First-principles data

Task: estimate the LAK on r2SCAN geometries result for an O atom (bonded to 1 In, 1 Ga and 1 Zn; 3.26 Å from the defect) at an O vacancy (charge +2; the missing O was bonded to 1 In, 1 Ga and 1 Zn; nearest metals Ga at 2.1 Å, In at 2.4 Å, Zn at 2.4 Å, Zn at 2.8 Å and In at 3.2 Å) in amorphous InGaZnO4 with a low mass density of 5.24 g cm⁻³ (remark: such values missed their lab check; a learned potential made the glass).
Answer: ¹⁷O quadrupole coupling C_Q (eQV_zz/h) 2.65 MHz

Q: What does r2SCAN with semicore states give for an O atom (bonded to 3 Ga at 1.88 to 1.96 Å) in amorphous In-Ga-Zn-O (In:Ga:Zn = 1:3:2) (sample 4, generated by quenching, no defect introduced) (remark: such values missed their lab check; a learned potential made the glass)?
A: The ¹⁷O quadrupole coupling C_Q (eQV_zz/h) is 4.59 MHz.

Task: estimate the LAK on r2SCAN geometries result for an O atom (bonded to 1 In and 3 Zn at 1.99 to 2.15 Å) in amorphous In-Zn oxide (In:Zn = 1:2) (defect-free, quenched sample 2) (remark: such values missed their lab check; a learned potential made the glass).
Answer: ¹⁷O quadrupole coupling C_Q (eQV_zz/h) 2.61 MHz

Q: What does HSE06 on r2SCAN geometries give for an O atom (bonded to 1 In, 1 Ga and 2 Zn; 3.84 Å from the defect) at interstitial H (charge +1; as a hydroxyl; nearest metals Zn at 2.5 Å, In at 2.6 Å, Ga at 2.6 Å, In at 3.3 Å and Ga at 3.4 Å) in amorphous In-Ga-Zn oxide (In:Ga:Zn = 4:2:3) (remark: such values missed their lab check; a learned potential made the glass; includes a lasting rearrangement of the glass)?
A: The ¹⁷O quadrupole coupling C_Q (eQV_zz/h) is 1.21 MHz.